{"formula": "ScMgS2I", "sg": "I-4m2", "xc": "LDA", "elastic constant C13 [GPa]": 52.92, "elastic constant C33 [GPa]": 93.20, "elastic constant C44 [GPa]": 11.29, "Poisson's ratio (Voigt–Reuss–Hill average)": 0.415, "longitudinal sound velocity vl (polycrystalline) [km/s]": 4.666, "transverse wave speed cT in a polycrystalline solid [km/s]": 1.778}
{"formula": "D022 Al3Ta", "xc": "LDA", "elastic constant C13 [GPa]": 60.11, "elastic constant C33 [GPa]": 305.4, "elastic constant C44 [GPa]": 115.8, "Poisson's ratio (Voigt–Reuss–Hill average)": 0.184, "longitudinal sound velocity vl (polycrystalline) [km/s]": 6.474, "transverse wave speed cT in a polycrystalline solid [km/s]": 4.027}
{"formula": "Sr2CsAsCl2", "sg": "P-6m2", "xc": "PW91", "elastic constant C13 [GPa]": 9.53, "elastic constant C33 [GPa]": 47.47, "elastic constant C44 [GPa]": 8.33}
{"formula": "scheelite-type ReNaO4", "case": "cell parameters taken from AgReO4", "xc": "r²SCAN", "elastic constant C13 [GPa]": 23.01, "elastic constant C33 [GPa]": 54.89, "elastic constant C44 [GPa]": 14.96, "Poisson's ratio (Voigt–Reuss–Hill average)": 0.287, "longitudinal sound velocity vl (polycrystalline) [km/s]": 3.060, "transverse wave speed cT in a polycrystalline solid [km/s]": 1.671}
{"formula": "GeSe2", "sg": "I-42d", "xc": "PBE", "elastic constant C13 [GPa]": 14.83, "elastic constant C33 [GPa]": 29.50, "elastic constant C44 [GPa]": 15.61, "Poisson's ratio (Voigt–Reuss–Hill average)": 0.223, "longitudinal sound velocity vl (polycrystalline) [km/s]": 2.578, "transverse wave speed cT in a polycrystalline solid [km/s]": 1.540}
{"formula": "Ga4TeSeS2", "sg": "P3m1", "xc": "PBE+D3(BJ)", "elastic constant C13 [GPa]": 11.53, "elastic constant C33 [GPa]": 39.10, "elastic constant C44 [GPa]": 10.63}
{"formula": "MoP", "sg": "I41md", "xc": "PBEsol", "elastic constant C13 [GPa]": 167.3, "elastic constant C33 [GPa]": 326.6, "elastic constant C44 [GPa]": 111.3, "Poisson's ratio (Voigt–Reuss–Hill average)": 0.284, "longitudinal sound velocity vl (polycrystalline) [km/s]": 7.341, "transverse wave speed cT in a polycrystalline solid [km/s]": 4.031}
{"formula": "Cd2AsI", "sg": "P3m1", "xc": "PBE+D3(BJ)", "remark": "doubtful", "elastic constant C13 [GPa]": 10.19, "elastic constant C33 [GPa]": 36.91, "elastic constant C44 [GPa]": 2.51}
{"formula": "Al3P2As", "sg": "I-4m2", "xc": "LDA", "elastic constant C13 [GPa]": 64.48, "elastic constant C33 [GPa]": 124.3, "elastic constant C44 [GPa]": 58.34, "Poisson's ratio (Voigt–Reuss–Hill average)": 0.275, "Vickers hardness (empirical model) [GPa]": 6.775, "longitudinal sound velocity vl (polycrystalline) [km/s]": 7.078}
{"formula": "D022 Al3Ti", "xc": "r²SCAN", "elastic constant C13 [GPa]": 50.04, "elastic constant C33 [GPa]": 236.7, "elastic constant C44 [GPa]": 104.6, "Poisson's ratio (Voigt–Reuss–Hill average)": 0.172, "longitudinal sound velocity vl (polycrystalline) [km/s]": 8.461, "transverse wave speed cT in a polycrystalline solid [km/s]": 5.325, "experiment": "C13 = 45.5 GPa (tetragonal, single crystal), C33 = 217.5 GPa (tetragonal, single crystal), C44 = 92 GPa (tetragonal, single crystal), Poisson's ratio = 0.18"}
{"formula": "Al2TeSe", "sg": "R3m", "xc": "PBE+D3(BJ)", "elastic constant C13 [GPa]": 9.91, "elastic constant C33 [GPa]": 34.04, "elastic constant C44 [GPa]": 9.93, "Poisson's ratio (Voigt–Reuss–Hill average)": 0.238}
{"formula": "GaSc3YN5", "sg": "R3m", "xc": "PBE", "elastic constant C13 [GPa]": 86.82, "elastic constant C33 [GPa]": 386.5, "elastic constant C44 [GPa]": 93.63, "Poisson's ratio (Voigt–Reuss–Hill average)": 0.270, "longitudinal sound velocity vl (polycrystalline) [km/s]": 7.929, "transverse wave speed cT in a polycrystalline solid [km/s]": 4.451}
{"formula": "BaPtCd", "sg": "P-6m2", "xc": "PBEsol", "elastic constant C13 [GPa]": 31.37, "elastic constant C33 [GPa]": 51.30, "elastic constant C44 [GPa]": 20.49, "unscreened plasma energy averaged over polarisation directions [eV]": 3.743, "in-plane Drude plasma frequency [eV]": 4.130, "Drude plasma energy ħω_p along the c axis [eV]": 2.814}
{"formula": "ZrCdO3", "sg": "R3c", "xc": "PBEsol", "elastic constant C13 [GPa]": 125.1, "elastic constant C33 [GPa]": 207.8, "elastic constant C44 [GPa]": 69.47, "Poisson's ratio (Voigt–Reuss–Hill average)": 0.330, "longitudinal sound velocity vl (polycrystalline) [km/s]": 6.367, "transverse wave speed cT in a polycrystalline solid [km/s]": 3.204}
{"formula": "SiSSe", "sg": "P3m1", "xc": "PBE+D3(BJ)", "elastic constant C13 [GPa]": 9.03, "elastic constant C33 [GPa]": 37.73, "elastic constant C44 [GPa]": 12.25, "Poisson's ratio (Voigt–Reuss–Hill average)": 0.213}
{"formula": "Al3Sb2As", "sg": "P3m1", "xc": "PBEsol", "elastic constant C13 [GPa]": 31.84, "elastic constant C33 [GPa]": 113.9, "elastic constant C44 [GPa]": 27.59}
{"formula": "NbTaLi2O6", "sg": "R-3", "xc": "PBE", "elastic constant C13 [GPa]": 97.85, "elastic constant C33 [GPa]": 275.6, "elastic constant C44 [GPa]": 110.9, "Poisson's ratio (Voigt–Reuss–Hill average)": 0.220, "longitudinal sound velocity vl (polycrystalline) [km/s]": 6.841, "transverse wave speed cT in a polycrystalline solid [km/s]": 4.097}
{"formula": "ZrTe2", "sg": "P-3m1", "xc": "PBE+D3(BJ)", "elastic constant C13 [GPa]": 16.03, "elastic constant C33 [GPa]": 62.68, "elastic constant C44 [GPa]": 24.68, "Poisson's ratio (Voigt–Reuss–Hill average)": 0.197}
{"formula": "TaLuO4", "sg": "I-4m2", "xc": "PBEsol", "elastic constant C13 [GPa]": 128.5, "elastic constant C33 [GPa]": 204.5, "elastic constant C44 [GPa]": 20.09, "Poisson's ratio (Voigt–Reuss–Hill average)": 0.384, "longitudinal sound velocity vl (polycrystalline) [km/s]": 5.367, "transverse wave speed cT in a polycrystalline solid [km/s]": 2.325}
{"formula": "wurtzite AlAs", "sg": "P63mc", "xc": "r²SCAN", "elastic constant C13 [GPa]": 35.03, "elastic constant C33 [GPa]": 162.1, "elastic constant C44 [GPa]": 35.96, "Poisson's ratio (Voigt–Reuss–Hill average)": 0.259, "Vickers hardness (empirical model) [GPa]": 6.632, "longitudinal sound velocity vl (polycrystalline) [km/s]": 6.039, "experiment": "AlAs (F-43m): Poisson's ratio = 0.27, longitudinal speed of sound = 5.7 km/s (approximate, derived from GaAs/AlAs superlattice line frequencies with elastic model, along growth axis, Raman folded acoustic phonons); AlAs (zincblende, F-43m): Vickers hardness = 5 GPa"}
{"formula": "Ge3C", "sg": "P3m1", "xc": "LDA", "elastic constant C13 [GPa]": 53.63, "elastic constant C33 [GPa]": 262.1, "elastic constant C44 [GPa]": 59.34, "Poisson's ratio (Voigt–Reuss–Hill average)": 0.254, "Vickers hardness (empirical model) [GPa]": 9.213, "longitudinal sound velocity vl (polycrystalline) [km/s]": 5.609}
{"formula": "TaN", "sg": "P63mc", "xc": "PBEsol", "elastic constant C13 [GPa]": 219.7, "elastic constant C33 [GPa]": 555.8, "elastic constant C44 [GPa]": 52.41, "Poisson's ratio (Voigt–Reuss–Hill average)": 0.377, "longitudinal sound velocity vl (polycrystalline) [km/s]": 5.323, "transverse wave speed cT in a polycrystalline solid [km/s]": 2.364}
{"formula": "Al2GaScN4", "sg": "P-42m", "xc": "PBEsol", "elastic constant C13 [GPa]": 151.6, "elastic constant C33 [GPa]": 244.0, "elastic constant C44 [GPa]": 109.5, "Poisson's ratio (Voigt–Reuss–Hill average)": 0.313, "longitudinal sound velocity vl (polycrystalline) [km/s]": 8.393, "transverse wave speed cT in a polycrystalline solid [km/s]": 4.376}
{"formula": "AlGaInP3", "sg": "P3m1", "xc": "PBEsol", "elastic constant C13 [GPa]": 41.81, "elastic constant C33 [GPa]": 154.3, "elastic constant C44 [GPa]": 36.38, "Poisson's ratio (Voigt–Reuss–Hill average)": 0.273, "Vickers hardness (empirical model) [GPa]": 6.301, "longitudinal sound velocity vl (polycrystalline) [km/s]": 5.892}
{"formula": "GeAl2HfO6", "sg": "P4/mmm", "xc": "PBE", "elastic constant C13 [GPa]": 118.5, "elastic constant C33 [GPa]": 342.4, "elastic constant C44 [GPa]": 111.7, "Poisson's ratio (Voigt–Reuss–Hill average)": 0.255, "longitudinal sound velocity vl (polycrystalline) [km/s]": 7.303, "transverse wave speed cT in a polycrystalline solid [km/s]": 4.190}
{"formula": "AlGa3O6", "sg": "R3", "xc": "r²SCAN", "elastic constant C13 [GPa]": 133.4, "elastic constant C33 [GPa]": 402.3, "elastic constant C44 [GPa]": 98.62, "Poisson's ratio (Voigt–Reuss–Hill average)": 0.292, "longitudinal sound velocity vl (polycrystalline) [km/s]": 8.171, "transverse wave speed cT in a polycrystalline solid [km/s]": 4.428}
{"formula": "Cd3ZnS3Se", "sg": "R3m", "xc": "PBEsol", "elastic constant C13 [GPa]": 44.47, "elastic constant C33 [GPa]": 102.1, "elastic constant C44 [GPa]": 17.12, "Poisson's ratio (Voigt–Reuss–Hill average)": 0.357, "longitudinal sound velocity vl (polycrystalline) [km/s]": 4.233, "transverse wave speed cT in a polycrystalline solid [km/s]": 1.995}
{"formula": "TiScN2", "sg": "P4/mmm", "xc": "r²SCAN", "elastic constant C13 [GPa]": 121.5, "elastic constant C33 [GPa]": 511.4, "elastic constant C44 [GPa]": 194.5, "Poisson's ratio (Voigt–Reuss–Hill average)": 0.197, "longitudinal sound velocity vl (polycrystalline) [km/s]": 10.20, "transverse wave speed cT in a polycrystalline solid [km/s]": 6.270}
{"formula": "AlCuAu2", "sg": "I-4m2", "xc": "PBEsol", "elastic constant C13 [GPa]": 127.4, "elastic constant C33 [GPa]": 219.6, "elastic constant C44 [GPa]": 45.64, "unscreened plasma energy averaged over polarisation directions [eV]": 6.526, "in-plane Drude plasma frequency [eV]": 7.012, "Drude plasma energy ħω_p along the c axis [eV]": 5.427}
{"formula": "HgZnS2", "sg": "P3m1", "xc": "LDA", "elastic constant C13 [GPa]": 53.06, "elastic constant C33 [GPa]": 139.4, "elastic constant C44 [GPa]": 21.02, "Poisson's ratio (Voigt–Reuss–Hill average)": 0.353, "longitudinal sound velocity vl (polycrystalline) [km/s]": 4.038, "transverse wave speed cT in a polycrystalline solid [km/s]": 1.925}
{"formula": "HfTiN2", "sg": "P4/mmm", "xc": "PBE", "elastic constant C13 [GPa]": 119.4, "elastic constant C33 [GPa]": 571.3, "elastic constant C44 [GPa]": 139.3, "Poisson's ratio (Voigt–Reuss–Hill average)": 0.238, "longitudinal sound velocity vl (polycrystalline) [km/s]": 7.071, "transverse wave speed cT in a polycrystalline solid [km/s]": 4.147}
{"formula": "CuAgBr2", "sg": "P3m1", "xc": "PBEsol", "elastic constant C13 [GPa]": 39.03, "elastic constant C33 [GPa]": 73.49, "elastic constant C44 [GPa]": 5.11}